Q: What does r²SCAN give for ordered PbS₀.₂₅Te₀.₇₅ [#123] (+2% uniaxial strain along [001])?
A: The energy relative to the unstrained structure is 4.350 meV per atom and the uniaxial stress σ (positive in tension) is 2.040 GPa.

Q: What does PET-MAD-S 1.6 (machine-learned potential) give for NbZr₄CN₄ [#160] (+1.2% biaxial strain in the (0001) plane)?
A: The energy relative to the unstrained structure is 4.202 meV per atom and the average in-plane stress (tensile positive) is 4.669 GPa.

Task: estimate the MACE-MPA-0+D3(BJ) (machine-learned potential) result for Tl₄Ga₃InSe₈ [#156] (+1% biaxial strain in the (0001) plane, other dimensions held).
Answer: energy relative to the unstrained structure 1.390 meV per atom and average in-plane stress (tensile positive) 0.771 GPa

Q: What does SevenNet-l3i5 (machine-learned potential) give for MoTa₂O₈ [#35] (+0.8% biaxial strain in the (100) plane)?
A: The energy relative to the unstrained structure is 1.823 meV per atom and the average in-plane stress (tensile positive) is 2.458 GPa.

Task: estimate the SevenNet-0 (machine-learned potential) result for CsCl-type RhIn [Pm-3m] (+1% biaxial strain in the (110) plane).
Answer: energy relative to the unstrained structure 2.045 meV per atom and average in-plane stress (tensile positive) 1.862 GPa

Q: What does r²SCAN give for WTeO₆ [#191] (-1.2% biaxial strain in the (11-20) plane)?
A: The energy relative to the unstrained structure is 6.854 meV per atom and the average in-plane stress (tensile positive) is -6.167 GPa.

Q: What does PET-MAD-S 1.6 (machine-learned potential) give for güggenite (Cu₂MgO₃) (+3% shear strain between [100] and [001])?
A: The energy relative to the unstrained structure is 1.692 meV per atom and the shear stress is 1.802 GPa.

Task: estimate the PBEsol result for HgZn4S2Te3 [R3m] (+1% biaxial strain in the (0001) plane, other dimensions held).
Answer: energy relative to the unstrained structure 1.638 meV per atom and average in-plane stress (tensile positive) 1.150 GPa